Simulation summary

| compound | space group | system | method | remark | result |
|---|---|---|---|---|---|
| TiMo7 | P2/m | - | DFT (PBEsol) | - | volume per atom 15 Å³ per atom |
| m-HfO₂ | - | - | LDA (VWN) | - | hole eff. mass (directional harmonic avg.) 2.412 m_0 |
| In₂GaAlSb₄ | Pmm2, no. 25 | - | MACE-MPA-0 (machine-learned potential) | - | volume per atom 33 Å³ per atom |
| In₂SeS | P3m1, no. 156 | 17% unlike-species pairs, P3m1 ordering | PBE+D3(BJ) | - | formation enthalpy -0.5 eV atom⁻¹ |
| SrPb2Si2 | P-3m1 | - | DFT (PBEsol) | - | formation enthalpy 0.0 eV atom⁻¹ |
| WPI | - | sheet, +1.5% biaxial strain in its plane | DFT (PBE) | doubtful | DOS within ~0.2 eV of E_F 0.457 states/eV per atom |
| LaScAl2O6 | I-42m | - | SevenNet-l3i5+D3(BJ) (machine-learned potential) | - | volume per atom 10 Å³ per atom |
| CoNi₃Ge₂Si₂ | Pm, no. 6 | - | MACE-MPA-0 (machine-learned potential) | - | formation enthalpy -0.4 eV atom⁻¹ |